Computed values

| Formula | Case | Method | Remark | Result |
|---|---|---|---|---|
| aqueous Ti(OH)3-OTi(OH)3 + HF reaction (Ti–O cleavage, TiO2 cluster model) | no further explicit waters, etchant at 1 mol/L, a path on which the metal first binds the new group | ωB97M-V/C-PCM//B3LYP-D4 | this method missed its lab check; includes the metal's uptake of water; the metal may hold too few waters; forms with a further bridge, which can be much lower, were left out | Gibbs free energy of the reactant complex relative to the separated reactants at 25 °C -4.4 kJ/mol; ΔG‡(TS1) vs. separated reactants (Ti–F formation + H transfer, 25 °C) -1.7 kJ/mol; relative free energy ΔG of IM1 at 25 °C (bond still intact, new ligand other than water at the metal centre, separated reactants taken as zero) -47.0 kJ/mol; Gibbs energy ΔG at 25 °C of transition state 2 (2 hydrogen transfers) referenced to infinitely separated reactants 38.7 kJ/mol; Gibbs free energy of the second intermediate (bond intact, new non-water ligand on the metal) relative to the separated reactants at 25 °C -10.4 kJ/mol; Gibbs free energy of TS3 (Ti-O bond cleavage) relative to the separated reactants at 25 °C -1.4 kJ/mol |
| aqueous reaction between HCl and Ge(OH)3-Cl that breaks the Ge–Cl bond | 3 further explicit waters, etchant at 1 mol/L, its parts already together, associative path | LC-ωPBE-D3(BJ)/SMD//B3LYP-D4 | this method missed its lab check | Gibbs free energy of the reactant complex relative to the separated reactants at 25 °C 16.1 kJ/mol; relative Gibbs energy of the intermediate adduct (25 °C, separated reactants taken as zero) 30.2 kJ/mol; Gibbs free energy change from the separated reactants to the product complex at 25 °C 15.5 kJ/mol |